{"compound": "Zr12TiZn3", "space_group": "P4/mmm", "method": "DFT (r2SCAN)", "Re(ε) at 633 nm": -7.2, "optical dielectric constant (imaginary part, 633 nm)": 22}
{"compound": "rhombohedral Sc8P3Te3Se", "space_group": "R-3m, #166", "method": "DFT (r2SCAN)", "Re(ε) at 633 nm": 4.2, "optical dielectric constant (imaginary part, 633 nm)": 8.9}
{"compound": "hexagonal Hf3Ni2AuZn3", "space_group": "P-62m, #189", "method": "DFT (r2SCAN)", "Re(ε) at 633 nm": 15, "optical dielectric constant (imaginary part, 633 nm)": 26}
{"compound": "tetragonal Y5CuGa4", "space_group": "P4/mmm, #123", "method": "DFT (r2SCAN)", "Re(ε) at 633 nm": -2.3, "optical dielectric constant (imaginary part, 633 nm)": 26}
{"compound": "orthorhombic Ag5GaAl2", "space_group": "Immm, #71", "method": "DFT (r2SCAN)", "Re(ε) at 633 nm": -21, "optical dielectric constant (imaginary part, 633 nm)": 20}
{"compound": "hexagonal Y3Mg3RhCuAl", "space_group": "P-6, #174", "method": "DFT (r2SCAN)", "Re(ε) at 633 nm": -8.9, "optical dielectric constant (imaginary part, 633 nm)": 20}
{"compound": "orthorhombic BaYbCdSb2", "space_group": "Cmc21, #36", "method": "r2SCAN+rVV10", "Re(ε) at 633 nm": 15, "optical dielectric constant (imaginary part, 633 nm)": 5.3}
{"compound": "orthorhombic ordered RuGa0.25Al0.75", "space_group": "Pmmm, #47", "method": "DFT (r2SCAN)", "Re(ε) at 633 nm": -3.6, "optical dielectric constant (imaginary part, 633 nm)": 3.0}
{"compound": "Y3Rh2Au", "space_group": "P4/mmm", "method": "DFT (r2SCAN)", "Re(ε) at 633 nm": -5.8, "optical dielectric constant (imaginary part, 633 nm)": 8.8}
{"compound": "tetragonal HfZrTiZn", "space_group": "P4mm, #99", "method": "DFT (r2SCAN)", "Re(ε) at 633 nm": -9.0, "optical dielectric constant (imaginary part, 633 nm)": 20}
{"compound": "hexagonal barium rhodate", "space_group": "P63/mmc, #194", "method": "DFT (r2SCAN)", "Re(ε) at 633 nm": 5.3, "optical dielectric constant (imaginary part, 633 nm)": 0.63}
{"compound": "orthorhombic SrPdAg2In", "space_group": "Imm2, #44", "method": "DFT (r2SCAN)", "Re(ε) at 633 nm": -13, "optical dielectric constant (imaginary part, 633 nm)": 9.4}
{"compound": "Zr2Ni2Si", "space_group": "C2/c", "method": "DFT (r2SCAN)", "Re(ε) at 633 nm": -3.2, "optical dielectric constant (imaginary part, 633 nm)": 17}
{"compound": "Ta2Cu", "space_group": "I4/mcm", "method": "DFT (r2SCAN)", "Re(ε) at 633 nm": -2.9, "optical dielectric constant (imaginary part, 633 nm)": 27}
{"compound": "monoclinic La3PdC", "space_group": "C2/m, #12", "method": "DFT (r2SCAN)", "Re(ε) at 633 nm": 0.28, "optical dielectric constant (imaginary part, 633 nm)": 17}
{"compound": "tetragonal LaMgRu2Ge2", "space_group": "P4mm, #99", "method": "DFT (r2SCAN)", "Re(ε) at 633 nm": 9.5, "optical dielectric constant (imaginary part, 633 nm)": 18}